| Crystal | Space group | Method | Bulk modulus [GPa] |
|---|---|---|---|
| LiZrIrPb | #216 | PET-OMat-S (machine-learned potential) | 124 |
| ZrIrSb | F-43m | DFT (LDA) | 183 |